When rhombohedral aluminum telluride (Al$_3$Te$_4$) (R$\bar{3}$m) is calculated with r2SCAN+rVV10, the electrons per atom (filled shells, Al 3p) is 1.9, the electrons per atom (filled shells, Te 5s) is 1.7, the band centre from the Fermi level (filled shells, Te 5s) is -11.67 eV, the electrons per atom (filled shells, Te 5p) is 4.3 and the band centre from the Fermi level (filled shells, Te 5p) is -3.35 eV.
When rhombohedral barium platinum silicide (Ba$_2$PtSi) (R3m) is calculated with r2SCAN+rVV10, the electrons per atom (filled shells, Ba 5p) is 6.0, the band centre from the Fermi level (filled shells, Ba 5p) is -13.98 eV, the electrons per atom (filled shells, Pt 5d) is 9.2, the band centre from the Fermi level (filled shells, Pt 5d) is -3.44 eV, the electrons per atom (filled shells, Si 3p) is 3.6 and the band centre from the Fermi level (filled shells, Si 3p) is -2.46 eV.